Computed values

* layer of atomic F on the Ni/Si-terminated NiSi(111) surface, axes b < a < c, 5.2 F atoms/nm²: BEEF-vdW on rescaled rev-vdW-DF2 geometries (remark: the same calculation in rev-vdW-DF2 missed its lab check on pure metals) mean adsorption energy per F atom (F taken from gaseous HF minus ½ H2, negative if exothermic) -1.57 eV
* layer of atomic F on the Ir(111) surface, 5.2 F atoms/nm²: BEEF-vdW on rescaled rev-vdW-DF2 geometries (remark: the same calculation in rev-vdW-DF2 missed its lab check on pure metals; metastable, as a structure with another adatom moved lies lower) mean adsorption energy per F atom (F taken from gaseous HF minus ½ H2, negative if exothermic) 0.29 eV